Computed values

Formula; Case; Theory; Remark; Result
Si(CH₃)(OSiH₃)₃ + S(O)₂(OH)(OOH) reaction yielding Si(OCH₃)(OSiH₃)₃ + H₂SO₄ in water; un-ionized molecules at 1 M in pure water, without explicit solvation; DLPNO-CCSD(T)/CBS//B3LYP-D4 plus ωB97M-V/SMD solvation; checked against only a few measurements; change in Gibbs energy on reaction at 25 °C -352.5 kJ mol⁻¹
HF + Si(NH₂)₃(NHSiF₃) reaction yielding SiF₃(NH₂) + SiF(NH₂)₃ in water; un-ionized molecules at 1 M in pure water, without explicit solvation; LC-ωPBE-D3(BJ)/SMD//B3LYP-D4; "checked against only a few measurements; the continuum hydrates HF too weakly"; change in Gibbs energy on reaction at 25 °C -81.5 kJ mol⁻¹
the aqueous reaction Si(CH3)(OCH3)2(CH2OC(O)(C(CH3)(=CH2))) + H2O → Si(OH)(CH3)(OCH3)(CH2OC(O)(C(CH3)(=CH2))) + CH3OH; undissociated molecules at 1 mol/L in pure water, no explicit solvent; r2SCAN-D4/SMD//B3LYP-D4; checked against only a few measurements; change in Gibbs energy on reaction at 25 °C -11.5 kJ mol⁻¹
the aqueous reaction HF + SiHF(GeH3)2 → SiF2(GeH3)2 + H2; undissociated molecules at 1 mol/L in pure water, no explicit solvent; ωB97M-V/SMD//B3LYP-D4; "checked against only a few measurements; the continuum hydrates HF too weakly"; "change in Gibbs energy on reaction at 25 °C -106.2 kJ mol⁻¹; reaction energy (electronic, no ZPE or thermal corrections) -102.1 kJ mol⁻¹"
the aqueous reaction H3PO4 + SiCl(SiH3)3 → HCl + Si(SiH3)3(OP(O)(OH)2); undissociated molecules at 1 mol/L in pure water, no explicit solvent; PBE0-D3(BJ)/SMD//B3LYP-D4; checked against only a few measurements; change in Gibbs energy on reaction at 25 °C 27.5 kJ mol⁻¹
H₂O₂ + Zr(OH)₃(OZrF₃) reaction yielding ZrF₃(OOH) + Zr(OH)₄ in water; un-ionized molecules at 1 M in pure water, without explicit solvation; r2SCAN-D4/SMD//B3LYP-D4; checked against only a few measurements; change in Gibbs energy on reaction at 25 °C 2.9 kJ mol⁻¹
aqueous process yielding P(O)(OH)₂(OGa(OH)₂(H₂O)) + PH₃ from H₃PO₄ + Ga(OH)₂(PH₂)(H₂O); un-ionized molecules at 1 M in pure water, without explicit solvation; LC-ωPBE-D3(BJ)/SMD//B3LYP-D4; checked against only a few measurements; change in Gibbs energy on reaction at 25 °C -55.5 kJ mol⁻¹
the aqueous reaction SiF2(NHSiH3)2 + H3PO4 → SiH3(NH2) + SiF2(NHSiH3)(OP(O)(OH)2); undissociated molecules at 1 mol/L in pure water, no explicit solvent; LC-ωPBE-D3(BJ)/SMD//B3LYP-D4; checked against only a few measurements; change in Gibbs energy on reaction at 25 °C -15.2 kJ mol⁻¹
H₂O₂ + Si(OH)(OSiH₃)₃ reaction yielding Si(OH)(OOH)(OSiH₃)₂ + SiH₃(OH) in water; un-ionized molecules at 1 M in pure water, without explicit solvation; LC-ωPBE-D3(BJ)/SMD//B3LYP-D4; checked against only a few measurements; change in Gibbs energy on reaction at 25 °C 35.0 kJ mol⁻¹
the aqueous reaction Si(CH3)2(NH2)(NHSiH3) + H3PO4 → Si(CH3)2(NH2)(OP(O)(OH)2) + SiH3(NH2); undissociated molecules at 1 mol/L in pure water, no explicit solvent; LC-ωPBE-D3(BJ)/SMD//B3LYP-D4; checked against only a few measurements; change in Gibbs energy on reaction at 25 °C -78.1 kJ mol⁻¹
Si(OH)₂(CH₃)(OSiH₃) + H₂O₂ reaction yielding Si(OH)₂(CH₃)(OOH) + SiH₃(OH) in water; un-ionized molecules at 1 M in pure water, without explicit solvation; DLPNO-CCSD(T)/CBS//B3LYP-D4 plus ωB97M-V/SMD solvation; checked against only a few measurements; change in Gibbs energy on reaction at 25 °C 27.0 kJ mol⁻¹
the aqueous reaction H3PO4 + Ga(OH)2(SbH2)(H2O) → P(O)(OH)2(OGa(OH)2(H2O)) + SbH3; undissociated molecules at 1 mol/L in pure water, no explicit solvent; PBE0-D3(BJ)/SMD//B3LYP-D4; checked against only a few measurements; change in Gibbs energy on reaction at 25 °C -28.1 kJ mol⁻¹
HF + Si(OH)(OSiH₃)(NHSiH₃)₂ reaction yielding SiH₃(NH₂) + SiF(OH)(OSiH₃)(NHSiH₃) in water; un-ionized molecules at 1 M in pure water, without explicit solvation; ωB97M-V/SMD//B3LYP-D4; "checked against only a few measurements; the continuum hydrates HF too weakly"; "change in Gibbs energy on reaction at 25 °C -69.6 kJ mol⁻¹; reaction energy (electronic, no ZPE or thermal corrections) -60.5 kJ mol⁻¹"
HF + Si(OH)₂(NH₂)(NHSiH₃) reaction yielding SiH₃(NH₂) + SiF(OH)₂(NH₂) in water; un-ionized molecules at 1 M in pure water, without explicit solvation; ωB97M-V/C-PCM//B3LYP-D4; checked against only a few measurements; change in Gibbs energy on reaction at 25 °C -79.0 kJ mol⁻¹
HF + SiH(OH)(GeH₃)(SiH₃) reaction yielding SiF(OH)(GeH₃)(SiH₃) + H₂ in water; un-ionized molecules at 1 M in pure water, without explicit solvation; ωB97M-V/SMD//B3LYP-D4; "checked against only a few measurements; the continuum hydrates HF too weakly"; "change in Gibbs energy on reaction at 25 °C -109.3 kJ mol⁻¹; reaction energy (electronic, no ZPE or thermal corrections) -105.3 kJ mol⁻¹"
aqueous reaction H2O + [Si(OH)(BH3)(SiH3)2]⁻ → [Si(OH)2(BH3)(SiH3)]⁻ + SiH4; un-ionized molecules at 1 M in pure water, without explicit solvation; r2SCAN-D4/SMD//B3LYP-D4; checked against only a few measurements; change in Gibbs energy on reaction at 25 °C -93.3 kJ mol⁻¹
HF + SiHF₃ reaction yielding SiF₄ + H₂ in water; un-ionized molecules at 1 M in pure water, without explicit solvation; r2SCAN-D4/SMD//B3LYP-D4; "checked against only a few measurements; the continuum hydrates HF too weakly"; change in Gibbs energy on reaction at 25 °C -107.9 kJ mol⁻¹
the aqueous reaction H2O2 + Si(OH)2(GeH3)2 → H2O + Si(OH)2(GeH3)(OGeH3); undissociated molecules at 1 mol/L in pure water, no explicit solvent; r2SCAN-D4/SMD//B3LYP-D4; checked against only a few measurements; change in Gibbs energy on reaction at 25 °C -461.9 kJ mol⁻¹
the aqueous reaction H2O + Si(OH)3(OAl(OH)2(H2O)) → Si(OH)4 + Al(OH)3(H2O); undissociated molecules at 1 mol/L in pure water, no explicit solvent; ωB97M-V/SMD//B3LYP-D4; checked against only a few measurements; "change in Gibbs energy on reaction at 25 °C 16.0 kJ mol⁻¹; reaction energy (electronic, no ZPE or thermal corrections) 41.8 kJ mol⁻¹"
reaction H₂O₂ + Zr(OH)₃(OZr(OH)₃) → Zr(OH)₃(OOH) + Zr(OH)₄ in aqueous solution; un-ionized molecules at 1 M in pure water, without explicit solvation; LC-ωPBE-D3(BJ)/SMD//B3LYP-D4; checked against only a few measurements; change in Gibbs energy on reaction at 25 °C 5.1 kJ mol⁻¹
aqueous reaction Si(OH)3(C≡CH) + H2O → C2H2 + Si(OH)4; un-ionized molecules at 1 M in pure water, without explicit solvation; DLPNO-CCSD(T)/CBS//B3LYP-D4 plus ωB97M-V/SMD solvation; checked against only a few measurements; change in Gibbs energy on reaction at 25 °C -66.9 kJ mol⁻¹
HF + SiF(SiH₃)₃ reaction yielding SiF₂(SiH₃)₂ + SiH₄ in water; un-ionized molecules at 1 M in pure water, without explicit solvation; DLPNO-CCSD(T)/CBS//B3LYP-D4 plus ωB97M-V/SMD solvation; "checked against only a few measurements; the continuum hydrates HF too weakly"; change in Gibbs energy on reaction at 25 °C -124.0 kJ mol⁻¹
aqueous reaction HF + H14N6Si4 (SMILES N[Si]1(N)N[SiH2]N[SiH2]N[SiH2]N1) → SiF(NH2)2(NHSiH2NHSiH2NHSiH2NH2); un-ionized molecules at 1 M in pure water, without explicit solvation; LC-ωPBE-D3(BJ)/SMD//B3LYP-D4; "checked against only a few measurements; the continuum hydrates HF too weakly"; change in Gibbs energy on reaction at 25 °C -52.8 kJ mol⁻¹
H₂O + GeH(OH)(GeH₃)₂ reaction yielding H₂ + Ge(OH)₂(GeH₃)₂ in water; un-ionized molecules at 1 M in pure water, without explicit solvation; DLPNO-CCSD(T)/CBS//B3LYP-D4 plus ωB97M-V/SMD solvation; checked against only a few measurements; change in Gibbs energy on reaction at 25 °C -15.0 kJ mol⁻¹
aqueous-phase reaction [SiH₂(BH₃)(SiH₂OH)]⁻ + H₂O → [SiH₃(BH₃)]⁻ + SiH₂(OH)₂; un-ionized molecules at 1 M in pure water, without explicit solvation; r2SCAN-D4/SMD//B3LYP-D4; checked against only a few measurements; change in Gibbs energy on reaction at 25 °C -106.9 kJ mol⁻¹
HF + Si(OH)(OSiH₃)₃ reaction yielding SiH₃(OH) + SiF(OH)(OSiH₃)₂ in water; un-ionized molecules at 1 M in pure water, without explicit solvation; PBE0-D3(BJ)/SMD//B3LYP-D4; "checked against only a few measurements; the continuum hydrates HF too weakly"; change in Gibbs energy on reaction at 25 °C -24.5 kJ mol⁻¹
aqueous process yielding Si(OH)₂(CH₃)(OP(O)(OH)₂) + SiH₃(NH₂) from Si(OH)₂(CH₃)(NHSiH₃) + H₃PO₄; un-ionized molecules at 1 M in pure water, without explicit solvation; r2SCAN-D4/SMD//B3LYP-D4; checked against only a few measurements; change in Gibbs energy on reaction at 25 °C -38.9 kJ mol⁻¹
reaction HCl + Ta(O)(OH)₂(OTa(O)(OH)₂) → Ta(O)Cl(OH)₂ + Ta(O)(OH)₃ in aqueous solution; un-ionized molecules at 1 M in pure water, without explicit solvation; PBE0-D3(BJ)/SMD//B3LYP-D4; checked against only a few measurements; change in Gibbs energy on reaction at 25 °C -14.3 kJ mol⁻¹
reaction between H₂O₂ and Ga(OH)₂(OGaF₂(H₂O))(H₂O) in water yielding GaF₂(OOH)(H₂O) and Ga(OH)₃(H₂O); un-ionized molecules at 1 M in pure water, without explicit solvation; DLPNO-CCSD(T)/CBS//B3LYP-D4 plus ωB97M-V/SMD solvation; checked against only a few measurements; change in Gibbs energy on reaction at 25 °C 47.7 kJ mol⁻¹
the aqueous reaction H2O + SiF2(OH)2 → HF + SiF(OH)3; undissociated molecules at 1 mol/L in pure water, no explicit solvent; PBE0-D3(BJ)/SMD//B3LYP-D4; "checked against only a few measurements; the continuum hydrates HF too weakly"; change in Gibbs energy on reaction at 25 °C 27.6 kJ mol⁻¹
H₂O + SiF₂(OH)(CH₂SiH₃) reaction yielding SiH₃(CH₃) + SiF₂(OH)₂ in water; un-ionized molecules at 1 M in pure water, without explicit solvation; r2SCAN-D4/SMD//B3LYP-D4; checked against only a few measurements; change in Gibbs energy on reaction at 25 °C -93.7 kJ mol⁻¹
HF + GaCl₂(AsH₂)(H₂O) reaction yielding AsH₃ + GaFCl₂(H₂O) in water; un-ionized molecules at 1 M in pure water, without explicit solvation; ωB97M-V/SMD//B3LYP-D4; "checked against only a few measurements; the continuum hydrates HF too weakly"; "change in Gibbs energy on reaction at 25 °C -31.0 kJ mol⁻¹; reaction energy (electronic, no ZPE or thermal corrections) -20.0 kJ mol⁻¹"